According to r²SCAN with semicore states, a Ga atom (bonded to 4 O at 1.80 to 1.92 Å) in a-InGaZnO<sub>4</sub> model prepared by cooling at 270 K/ps (defect-free, quenched sample 3) (remark: such values missed their lab check; a learned potential made the glass) has a quadrupole coupling C_Q of ⁷¹Ga of 21.1 MHz.